Compound; Symmetry; Case; Functional; Remark; Result
non-crystalline In–Ga–Zn oxide with [In]:[Ga]:[Zn] = 2:3:1; -; "O atom (neighbours Ga at 1.94 Å (which has 5 O), Ga at 1.95 Å (5 O), Ga at 2.15 Å (5 O), In at 2.18 Å (5 O); 2.49 Å from the defect) at an O vacancy (charge 0; the missing O was bonded to 1 In and 2 Ga; nearest metals Ga at 1.5 Å, Ga at 1.5 Å, In at 2.3 Å, Ga at 2.7 Å and Ga at 3.5 Å)"; DFT (r2SCAN); "such values missed their lab check; a learned potential made the glass"; "¹⁷O quadrupolar coupling constant C_Q 3.89 MHz; electric field gradient asymmetry parameter 0.42"
gaseous Ru(allyl)I(CO)2; -; name: (allyl)dicarbonyliodoruthenium; ωB97M-V//ωB97X-D3(BJ); "not checked against measurements; probably a little low, as the bonds to iodine come out too short"; "E(neutral) − E(anion) with both at the neutral equilibrium geometry 1.50 eV; vertical electron detachment energy of the anion 2.68 eV"
hydroxylated alpha-phase Al2O3 (0001) with 15.3 × 10¹⁴ bridging OH groups per cm²; -; "C atom (in C13H17HfO; bonded to 3 H and C; C-C 1.50 Å) of the adsorbed product of the step O-H* + Hf(MeCp)2Me(OMe) → O-Hf(MeCp)2(OMe)* + CH4, surface concentration Γ = 0.73 nm⁻²"; PBEsol ΔSCF on r2SCAN+rVV10 geometries; "its lab check passed, but had no case like this; the product may have lower forms"; C 1s binding energy (referenced to the vacuum level of the adsorbate-free surface, calibrated to one measured line) 289.23 eV
perovskite cell of 8 CaTiO3 units with co-substitution of 1 Ti by Al and 1 O by F; -; lowest-energy configuration found, zero stress, space group P1, pseudocubic axes with a ≤ b ≤ c; DFT (PBEsol); "the same calculation in r2SCAN+rVV10 missed its lab check; the cell is polar, so this may be a frozen ferroelectric's response"; "soft-mode frequency along the a axis 93 1/cm; polar soft-mode frequency ωSM along b 80 1/cm; c-axis soft-mode frequency 80 1/cm; fractional soft-mode contribution to ε_ion along a 0.20; soft-mode share of the b-axis lattice permittivity 0.29; soft-mode fraction of the ionic dielectric tensor component ε_ion,cc 0.13"
Cu(111) with adsorbed CH3C(CH2)NC(CH3)N; -; -; optB88-vdW//rev-vdW-DF2; the same calculation in rev-vdW-DF2 missed its lab check; formation energy referenced to gas-phase CH4, NH3 and H2 5.67 eV
chlorinated m-HfO2(-111) with 9.2 Cl/nm²; -; reaction Hf* + 4 Cl* + Hacac(g) → Hf vacancy + HfCl3(acac)(g) + HCl(g) at a top Hf atom (originally bonded to 4 O and 3 Cl), in-plane supercell area: 1.31 nm2; HSE06-D3(BJ)//r2SCAN+rVV10; "r2SCAN+rVV10 missed its lab check on which materials etch; includes the strain of a crowded layer; may include a rearrangement of the surface"; net reaction energy per atom removed 1.48 eV
cleavage of the Hf–O bond by aqueous OH⁻ in the Hf(OH)2F-OHf(OH)3 cluster model of HfO2; -; 3 additional explicit water molecules, 1 M etchant, hydrolysis; ωB97M-V/SMD//B3LYP-D4; "this method missed its lab check; includes the metal's uptake of water; the metal may hold too few waters; forms with a further bridge, which can be much lower, were left out"; "electronic energy ΔE of the prereaction complex referenced to the free reactants -242.0 kJ/mol; electronic activation energy ΔE‡ for breaking the Hf–O bond, referenced to infinitely separated reactants -188.4 kJ/mol; electronic energy of the post-reactive complex measured from the reactants at infinite separation -188.7 kJ/mol"
α-cristobalite SiO2(101) with 4.9 single silanols per nm²; -; "reaction O-GaMe2* + H2O + H2O → O-GaMe(OH)* + CH4 + H2O (co-reactant's ligand exchange; following O-H* + GaMe3 → O-GaMe2* + CH4; the grafted Ga is bonded to one O and one OH of the surface), 1.63 nm² cell"; RPBE//r2SCAN+rVV10; not checked against measurements; "energy of co-adsorbing both molecules ahead of reaction (negative when bound) -0.89 eV; reaction energy ΔE, separated reactants → separated products -1.13 eV; E(adsorbed products) − E(separated reactants), before desorption -1.45 eV; E_des (both gaseous products together) 0.33 eV"
α-tellurium dioxide; -; N at an interstitial site; DFT (r2SCAN); this charge state isn't settled; "net atomic charge of N from Bader analysis, defect charge state +3 0.53 e; net atomic charge of N from Bader analysis, defect charge state 0 -0.43 e; net atomic charge of N from Bader analysis, defect charge state -3 -1.48 e"
In2O3 in the amorphous phase; -; "In atom (bonded to 5 O; 3.95 Å from the defect) at an O vacancy holding one H (charge +1; as H on metal; the missing O was bonded to 4 In; nearest metals In at 2.0 Å, In at 2.5 Å, In at 2.6 Å, In at 3.0 Å and In at 3.7 Å)"; LAK on r2SCAN geometries; "such values missed their lab check, which had only other elements; a learned potential made the glass"; nuclear quadrupole interaction constant C_Q(¹¹⁵In) -283 MHz
V_O in a-In-Ga-Zn-O (In:Ga:Zn = 1:3:2); -; model 6 (168 atoms/cell); HSE06 (relaxed in HSE06) + transition-state theory with r2SCAN prefactors; "a learned potential made the glass; not checked against measurements"; "Ea(D) of the defect (q = +2, 100–400 °C) 1.72 eV; log10 of the Arrhenius prefactor of the diffusivity in cm²/s for charge +2 between 100 and 400 °C -2.5"
Si(001)-2x1:Cl; -; reaction SiH3(g) + Cl* → SiH3Cl(g) (abstraction by a radical) at a surface Ge atom next to Ge, 2.36 nm² simulation cell; r2SCAN+rVV10; -; "transition-state interatomic distance of the Si–Cl bond made in the reaction 3.04 angstrom; TS bond length of the Ge–Cl bond that is cleaved 2.20 angstrom; lower bound on ν_imag at the transition state 62 1/cm"
Ni2Si (dinickel silicide); #62; substitutional Cu on the Si site; RPBE; not checked against measurements; "defect formation energy relative to the lowest-energy Cu site at the Ni-rich limit where a native defect becomes spontaneous 0.00 eV; defect formation energy relative to the lowest-energy Cu site at the Si-rich limit where a native defect becomes spontaneous 2.13 eV; defect formation energy relative to the lowest-energy Cu site, with chemical potentials halfway between their extremes 0.60 eV"
gaseous Mo(O)H; -; name: hydridooxomolybdenum; ωB97M-V//ωB97X-D3(BJ); a ground state's spin is unsure; "Mo 4d AO contribution to the excess-electron MO (optimized anion) 54 %; O 2p AO contribution to the excess-electron MO (optimized anion) 25 %; excess-electron MO fraction outside the free atoms' occupied AO shells (optimized anion) 21 %; root-mean-square (RMS) radius of the orbital occupied by the extra electron in the geometry-optimized anion 1.8 angstrom"
ZrO2 (Pca2₁) doped with Ge at 6.25% of the cation sublattice; -; (111) film, -1% epitaxial strain, one Zr30Ge2O64 SQS supercell; DFT (r2SCAN); not checked against measurements; "unit-cell edge length a 5.306 angstrom; unit-cell parameter b 5.028 angstrom; c lattice parameter 5.062 angstrom"
H at an interstitial site in amorphous Ga-Zn oxide (Ga:Zn = 1:1 at. ratio); -; -; DD-PBE0; "a learned potential made the glass; not checked against measurements; some of its traps are shallow in r2SCAN, and may ionise in a larger cell"; "site-to-site variation (standard deviation) of the +1/-1 defect level 0.16 eV; standard deviation over sites of the transition level ε(+1/-1), including any exothermic hop at each charge 0.15 eV"